Calculated properties

Within LDA, a freestanding sheet of SnCdO₂ is found to have an EA of 3.59 eV.
Within HSE06, a freestanding sheet of GeSc₂Te₄ (uniaxial strain εxx = +1.6%, x ∥ shortest lattice vector) is found to have an EA of 4.21 eV.
A freestanding sheet of Bi₂SeTe₂ (-2% in-plane uniaxial strain perpendicular to the shortest lattice vector) was studied in HSE06@PBE (remark: doubtful), where its EA equals 4.63 eV.
A freestanding sheet of Mg₂H₂O₃ (+0.75% equibiaxial in-plane strain) was studied in PBE, where its EA equals 1.12 eV.
Within PBEsol, a sheet of AgGaBr4 is found to have an EA of 4.79 eV.
Within HSE06, a freestanding sheet of Pb₂Si₂S₄TeSe₃ (remark: doubtful) is found to have an EA of 4.18 eV.
Within PBEsol, a sheet of HfTi2Se6 (on the lattice of HfZr2Se6) is found to have an EA of 5.35 eV.
A freestanding sheet of Bi₄Se₃S₃ was studied in PBE (remark: doubtful), where its EA equals 3.71 eV.